Computed values

crystal & symmetry & case & theory & remark & result \\
\hline
α-quartz silicon(IV) oxide & - & substitutional Al on the Si site (Al$_{\mathrm{Si}}$), charge +1, spin 1, about C2 symmetry, nucleus: O with 1 Si at 1.60 Å and 1 Al at 1.67 Å, 2.79 Å from the atom with the most spin, mean of 2 alike & HSE06 & HSE06, which gave the structure, may spread the hole too far & Fermi contact hyperfine coupling a$_{iso}$ of ¹⁷O -4.17 MHz; ¹⁷O axial hyperfine parameter b with A∥ = a + 2b -5.94 MHz; ¹⁷O quadrupole coupling constant -3.08 MHz; asymmetry parameter of the electric-field-gradient (EFG) tensor 0.64; net spin within the atom's Voronoi cell 0.111 electrons; s-projected spin magnetization within the atom's PAW sphere 0.002 electrons \\
bixbyite In2O3 & Ia-3 & N on O's site, charge +3, spin 1, about C1 symmetry, nucleus: O with 4 In at 2.15 to 2.25 Å, 2.86 Å from the atom with the most spin & r2SCAN on HSE06 geometries & in a test radical the isotropic part was over 25% off the all-electron value & Fermi contact hyperfine coupling a$_{iso}$ of ¹⁷O -4.23 MHz; ¹⁷O axial hyperfine parameter b with A∥ = a + 2b -2.51 MHz \\
α-aluminum(III) oxide & - & substitutional P on the Al site (P$_{\mathrm{Al}}$), charge -3, spin 1/2, about C1 symmetry, nucleus: O with 4 Al at 1.79 to 2.02 Å, 2.78 Å from the atom with the most spin & PBEsol on HSE06 geometries & this charge is never the stable one & Fermi contact hyperfine coupling a$_{iso}$ of ¹⁷O -25.9 MHz; ¹⁷O axial hyperfine parameter b with A∥ = a + 2b -4.92 MHz; ¹⁷O quadrupole coupling constant 2.51 MHz; net spin within the atom's Voronoi cell 0.036 electrons \\
monoclinic hafnium(IV) oxide & P2$_1$/c, No. 14 & substitutional As on the O site (As$_{\mathrm{O}}$), charge +2, spin 1/2, on the O site with 3 Hf at a mean 2.08 Å, about C1 symmetry, nucleus: O with 1 As at 1.91 Å and 3 Hf at 2.19 to 2.21 Å, 1.91 Å from the atom with the most spin & r2SCAN on HSE06 geometries & this charge is never the stable one; in a test radical the isotropic part was over 25% off the all-electron value & Fermi contact hyperfine coupling a$_{iso}$ of ¹⁷O -26.8 MHz; ¹⁷O axial hyperfine parameter b with A∥ = a + 2b -10.7 MHz \\
zincite (zinc monoxide) & - & substitutional Al on the Zn site complexed with a Zn vacancy (Al$_{\mathrm{Zn}}$–V$_{\mathrm{Zn}}$), charge +1, spin 1, about Cs symmetry, nucleus: O with 4 Zn at 1.95 to 1.98 Å, 3.03 Å from the atom with the most spin, mean of 2 alike & PBEsol on HSE06 geometries & - & Fermi contact hyperfine coupling a$_{iso}$ of ¹⁷O -0.39 MHz; ¹⁷O axial hyperfine parameter b with A∥ = a + 2b -3.09 MHz; ¹⁷O quadrupole coupling constant -0.56 MHz; net spin within the atom's Voronoi cell 0.043 electrons \\
monoclinic zirconium(IV) oxide & P2$_1$/c, No. 14 & substitutional As on the O site (As$_{\mathrm{O}}$), charge 0, spin 1/2, on the O site with 3 Zr at a mean 2.09 Å, about C1 symmetry, nucleus: O with 4 Zr at 2.14 to 2.36 Å, 3.02 Å from the atom with the most spin & PBEsol on HSE06 geometries & this charge is never the stable one & Fermi contact hyperfine coupling a$_{iso}$ of ¹⁷O -13.1 MHz; ¹⁷O axial hyperfine parameter b with A∥ = a + 2b -3.22 MHz; ¹⁷O quadrupole coupling constant -0.93 MHz; net spin within the atom's Voronoi cell 0.027 electrons \\
InGaZnO$_4$ (indium gallium zinc oxide) & P2/m, No. 10 & Zn-on-Ga antisite complexed with a Zn-on-Ga antisite (Zn$_{\mathrm{Ga}}$–Zn$_{\mathrm{Ga}}$), Ga and Zn ordered in rows, charge +1, spin 3/2, about Cs symmetry, nucleus: O with 1 Ga at 1.92 Å and 2 Zn at 2.04 to 2.07 Å, 3.48 Å from the atom with the most spin, mean of 2 alike & HSE06 & - & Fermi contact hyperfine coupling a$_{iso}$ of ¹⁷O -17.2 MHz; ¹⁷O axial hyperfine parameter b with A∥ = a + 2b -38.1 MHz; ¹⁷O quadrupole coupling constant -11.4 MHz; asymmetry parameter of the electric-field-gradient (EFG) tensor 0.25; net spin within the atom's Voronoi cell 0.740 electrons; s-projected spin magnetization within the atom's PAW sphere 0.012 electrons \\
beta-gallium sesquioxide & - & substitutional Fe on the Ga site (Fe$_{\mathrm{Ga}}$), charge 0, spin 5/2, on the Ga site with 6 O at a mean 2.00 Å, about Cs symmetry, nucleus: O with 2 Ga at 1.83 Å and 1 Fe at 1.96 Å, 1.96 Å from the atom with the most spin & DD-PBE0 on HSE06 geometries & - & Fermi contact hyperfine coupling a$_{iso}$ of ¹⁷O -15.8 MHz; ¹⁷O axial hyperfine parameter b with A∥ = a + 2b -1.96 MHz; ¹⁷O quadrupole coupling constant 5.88 MHz; net spin within the atom's Voronoi cell 0.107 electrons \\
hafnon (hafnium(IV) silicate) & - & Hf vacancy (V$_{\mathrm{Hf}}$), charge +1, spin 1/2, about C1 symmetry, nucleus: O with 1 Si at 1.63 Å and 2 Hf at 2.12 to 2.33 Å, 2.68 Å from the atom with the most spin & HSE06 & the state is in doubt & Fermi contact hyperfine coupling a$_{iso}$ of ¹⁷O -9.30 MHz; ¹⁷O axial hyperfine parameter b with A∥ = a + 2b -7.57 MHz; ¹⁷O quadrupole coupling constant 3.00 MHz; asymmetry parameter of the electric-field-gradient (EFG) tensor 0.85; net spin within the atom's Voronoi cell 0.041 electrons; s-projected spin magnetization within the atom's PAW sphere 0.001 electrons \\